Calculated properties

vdW-DF-cx run on LaYTa2O8 in C2 finished: theoretical VBM–CBM gap = 3.93 eV
GAM run on Ta2Nb3VC3 in P3m1, Cr substituting for V, 1 in 4 finished: density of states within about 0.4 eV of the Fermi energy = 0.445 states/eV per atom
rVV10 run on CdZn₂Se₃ in P2₁/m, No. 11 finished: volume = 24.2 Å3/atom
PET-OMat-S (machine-learned potential) run on Sc₂IrCo₃ in R-3m, No. 166, neutral Sc-on-Ir antisite, 24-atom cell, chemical potentials of the pure elements finished: E_form = 2.30 eV